cubic Ga$_2$Sc$_6$N [Fm$\bar{3}$m], (1 1 1) face, 20.1 Å slab by r²SCAN -> N(E) within ~0.2 eV of E$_F$ 0.945 states/eV per atom
Sc3Ni8In [R3m], Mg substituting for In, 1 in 4 by r²SCAN -> lattice constant a 4.832 Å, lattice constant c 23.73 Å, doped-site bond distance d$_{avg}$, averaged over the 16 nearest neighbours 2.854 Å, ΔV/V (per-atom volumes) -0.275 %
MgRh2Si [P4/mmm], Zn substituting for Mg, 1 in 8 by r²SCAN -> lattice constant a 2.912 Å, lattice constant c 6.398 Å, doped-site bond distance d$_{avg}$, averaged over the 14 nearest neighbours 2.845 Å, ΔV/V (per-atom volumes) -0.473 %
rhombohedral AlGa$_3$P$_2$Sb$_2$ [R3m], (11$\bar{2}$0) face, 10.2 Å slab by HSE06 -> calculated minimum direct band gap 1.342 eV
Zn5SeTe4 [I-4m2] by Stillinger-Weber (force field) -> elastic modulus C$_{44}$ 27.59 GPa, Poisson's ratio (Voigt–Reuss–Hill average) 0.324, aggregate compressional wave velocity V$_P$ 4.033 km/s, aggregate shear-wave velocity V$_S$ 2.059 km/s, Debye temperature derived from elastic moduli 228.3 K
tetragonal ZnGdAsO [P4/nmm], (1 0 0) face, 7.9 Å slab by r²SCAN -> surface energy per unit area 1.00 J m-2
trigonal MoNb$_2$ZrS$_8$ [P3m1], neutral Mo on the Nb site (MoNb) (site 2 of 2), 36-atom supercell by r²SCAN -> N(E) within ~0.4 eV of E$_F$ 0.331 states/eV per atom, spin polarization around the Fermi energy -17.57 %, maximum atom-resolved spin moment 0.522 μB
BiAsSe$_3$, neutral vacant Se site (VSe) (next to 3 Bi) in a sheet, relative to the pure elements, supercell of 45 atoms by MACE-MPA-0 (machine-learned potential) -> E$_f$ 0.82 eV
hexagonal SnAgNb$_4$C$_2$ [P$\bar{6}$m2], (11$\bar{2}$0) face, 7.9 Å slab by GGA-PBEsol -> vacuum work function 3.80 eV
tetragonal ZnLaCa [I4mm], (1 0 0) face, 3.6 Å slab by WC -> vacuum work function 1.95 eV
Nb2PtNi [P4/mmm], Pd substituting for Ni, 1 in 8 by HSE06 -> substitution energy E$_{sub}$ -0.49 eV
ScHfNi, (001) film, about 8 Å thick (on the ordered crystal's own axes), with Lu for the outermost Sc by GGA-PBEsol -> calculated band gap 0.00 eV
PdNi3 [R-3m], (10-10) surface, 4.4 Å film by GGA-PBEsol -> average nearest-neighbor distance 2.383 Å, film thickness (nucleus to nucleus) 3.317 Å, minimum nearest-neighbour distance 2.320 Å
monoclinic Sn$_2$TaSSe$_5$ [Cm], neutral interstitial Li atom (Li$_{\mathrm{i}}$), relative to the pure elements, supercell of 27 atoms by r2SCAN+D3(BJ) -> E$_f$ -1.99 eV
tetragonal SnScSr [P4/nmm] by r²SCAN -> N(E) within ~0.2 eV of E$_F$ 1.338 states/eV per atom
tetragonal Cd$_2$BeSeTe$_2$ [I$\bar{4}$m2], (1 0 0) face, 6.4 Å slab by r²SCAN -> surface energy per unit area 0.35 J m-2